First-principles data

At the r²SCAN+rVV10 level, the reaction Sc(CH3)* + F* + CH4(g) → Sc(CH3)2* + HF(g) at a top Sc atom (originally bonded to 5 F) on ScF3(100) slab at its fivefold-coordinated site (A = 1.62 nm² per surface cell) (remark: not checked against measurements; a state may be metastable) shows an energy change on ligand uptake of 3.43 eV.

At the r²SCAN+rVV10 level, the reaction Al(NMe2)* + F* + Ga(NMe2)3(g) → Al(NMe2)2* + GaF(NMe2)2(g) at a top Al atom (originally bonded to 5 F) on amorphous-state AlF3 (A = 1.39 nm² per surface cell) (remark: not checked against measurements; one site of one small amorphous model) shows an energy change on ligand uptake of -0.02 eV.